{"compound": "reaction Ru(hfac)2(CO)2(g) + 4 N2H4(g) → Ru(s) + 6 HCN(g) + 6 CO(g) + N2(g) + 12 HF(g)", "system": "hfac: hexafluoroacetylacetonate", "method": "optB88-vdW//rev-vdW-DF2", "remark": "this method missed its lab check, putting depositions too far uphill", "ZPE-uncorrected reaction energy (electronic energies only) [eV]": 6.20, "Δ_rG at 200 °C, p_i = 1 bar for every gas [eV]": -10.45, "Δ_rG at 300 °C, p_i = 1 bar for every gas [eV]": -13.56, "Δ_rG at 400 °C, p_i = 1 bar for every gas [eV]": -16.66}
{"compound": "non-crystalline In-Zn oxide of metal composition In:Zn = 1:2", "system": "O atom (bonded to 2 In and 2 Zn; to 2 In and 1 Zn without the defect; 2.81 Å from the defect) at interstitial H (charge -1; as H on metal; nearest metals In at 1.9 Å, In at 2.0 Å, Zn at 2.8 Å, In at 2.9 Å and Zn at 3.1 Å)", "method": "r2SCAN", "remark": "such values missed their lab check; a learned potential made the glass; usually not the lowest form at this charge", "C_Q (e²qQ/h) of ¹⁷O [MHz]": -1.12, "asymmetry parameter η of the electric field gradient tensor": 0.22}
{"compound": "AlN(0001), with NH2 on three in four of the top Al atoms and NH3 on the rest, after adsorbing 8.0 HCl per nm²", "system": "1.00 nm² cell", "method": "RPBE//r2SCAN+rVV10", "remark": "the polar slab has an unscreened field", "shift of the vacuum level from the unmodified surface, relative to the potential deep in the slab [eV]": 1.67}
{"compound": "the reaction Al(C2H5)Cl* → Al(C2H5)* + Cl* on Al/Ru-terminated RuAl(110)", "method": "rev-vdW-DF2", "Al-Cl bond length in the transition state (breaking bond) [Å]": 2.61, "ν_imag of the transition state (magnitude, slab frozen) [cm^-1]": 88, "net Bader charge on the adsorbate in the activated complex [e]": 0.52, "ZPE correction to the forward barrier [eV]": 0.02}
{"compound": "O interstitial in amorphous In-Ga-Zn-O (In:Ga:Zn = 3:1:1)", "system": "at a site where it rests at charge 0 as a peroxide ion, with O bonded to Zn at 2.00 Å, In at 2.19 Å, In at 2.21 Å, and O bonded to In at 2.33 Å, In at 2.42 Å, Zn at 2.50 Å, In at 2.55 Å, Fermi level at the conduction band minimum, against ½O2", "method": "DD-PBE0", "remark": "a learned potential made the glass; not checked against measurements, and a related check on crystals missed; one site in one model; includes a lasting rearrangement of the glass", "E_f (q = -2) [eV]": -1.10}
{"compound": "amorphous In-Ga oxide (In:Ga = 1:5)", "system": "metal with a share of the trapped electrons at an O vacancy holding one H (charge -1; with two electrons trapped on metals)", "method": "r2SCAN ΔSCF", "remark": "not checked against measurements; a learned potential made the glass; some sites may ionize in a larger cell; some sites include a lasting rearrangement of the glass; most sites are probably less stable than at charge +1", "1-sigma scatter of the In 3d core-electron binding energy shift (ΔCEBE) across 13 sites where the atom concerned is indium [eV]": 0.31}
{"compound": "NbOI₂ monolayer (NbOI₂ structure type)", "system": "biaxially strained by +4%, initialized in a polar state and then relaxed", "method": "LDA", "remark": "not checked against measurements", "computed band gap [eV]": 0.85}
{"compound": "CdSe", "space_group": "F-43m", "system": "coherent twin boundary on (111), a rotation twin", "method": "PBEsol on r2SCAN geometries", "remark": "not checked against measurements", "fault energy per unit area [mJ/m²]": 1.6}
{"compound": "tetragonal SrTiO3", "space_group": "I4/mcm", "system": "Ir on Ti's site, charge 0, spin 1/2, about C1 symmetry, nucleus: O with 1 Ir at 1.96 Å, 1 Ti at 1.99 Å and 2 Sr at 2.67 Å, 1.96 Å from the atom with the most spin", "method": "HSE06", "remark": "some of the distortion may be the host's own", "principal component of A(¹⁷O) with the smallest absolute value [MHz]": 7.12, "intermediate-magnitude principal value of the ¹⁷O hyperfine tensor [MHz]": 8.94, "principal component of A(¹⁷O) with the largest absolute value [MHz]": -32.9, "A_iso^core(¹⁷O) [MHz]": 10.6}
{"compound": "non-crystalline In-Ga oxide of metal composition In:Ga = 2:1", "system": "Ga atom (bonded to 5 O at 1.87 to 2.10 Å), no defects, quench #4", "method": "HSE06 on r2SCAN geometries", "remark": "such values missed their lab check; a learned potential made the glass", "C_Q(⁷¹Ga) [MHz]": 11.8}
{"compound": "ZnS in the cubic F-43m structure with 6.25% of the S atoms replaced by Cl (1.6×10²¹ cm⁻³)", "system": "non-SOC calculation, ordered array of neutral impurities, host at its undoped r2SCAN lattice constants", "method": "r2SCAN", "remark": "the same calculation in HSE06 missed its lab check", "computed ΔE_g (undoped host, same electron density, jellium background) [eV]": -0.031}
{"compound": "GaAs (gallium arsenide)", "system": "vacancy–Se defect pair (v(Ga)–Se(As)), charge 0, spin 1, about Cs symmetry, nucleus: As with 4 Ga at 2.45 to 2.48 Å, 4.09 Å from the atom with the most spin, mean of 2 alike", "method": "HSE06", "remark": "the ground state is unsure", "⁷⁵As NQCC [MHz]": 16.4, "η_Q": 0.44, "Voronoi atomic spin population ρ [electrons]": 0.044, "l = 0 projected spin population in the atom's PAW sphere [electrons]": 0.002, "PAW-sphere p spin population of the atom [electrons]": 0.025}